DFT results

According to r2SCAN with HSE06 band edges, Ti_i in AlInP2 in P-4m2 (remark: a lower state may be missing; less sure for a partly filled d or f shell; a charge may not be stable; an unsure finite-size correction) has a (+4/+3) CTL above the VBM of 0.21 eV and a (+4/+3) CTL below the CBM of 2.06 eV.

At the r2SCAN on HSE06 geometries level, P_Si-Sn_Si in α-quartz O2Si (charge 0, spin 1/2, about C1 symmetry, nucleus: O with 2 Si at 1.61 to 1.62 Å, 3.33 Å from the atom with the most spin) (remark: in a test radical the isotropic part was over 25% off the all-electron value) shows an isotropic hyperfine parameter a for ¹⁷O of -21.0 MHz and a ¹⁷O anisotropic HFCC A_aniso (A∥ = A_iso + 2A_aniso) of -2.27 MHz.